DFT results

P63mc CdS(10-10) on P-4m2 CdZnTe2(100) [zincblende (110)] was studied in r2SCAN+rVV10 with HSE06 band edges, where its valence offset (film less substrate) equals -1.06 eV and its conduction offset (film less substrate) equals -0.40 eV.
Within r2SCAN+rVV10 with dielectric-dependent hybrid r2SCAN band edges, F-43m AlAs(110) on P-4m2 Ga2AsP(112) [zincblende (110)], fit 2 (remark: not checked against measurements) is found to have a valence offset (film less substrate) of -0.42 eV and a conduction offset (film less substrate) of -0.03 eV.
the SiGe (110)/Ag2BaS2 (0001) heterojunction was studied in r2SCAN+rVV10 with HSE06 band edges, where its valence offset (film less substrate) equals 1.14 eV and its conduction offset (film less substrate) equals 0.16 eV.
P43212 ZnP2(001) on R-3 MnTiO3(10-14) was studied in r2SCAN+rVV10 with HSE06 band edges, where its valence offset (film less substrate) equals 1.29 eV and its conduction offset (film less substrate) equals 0.06 eV.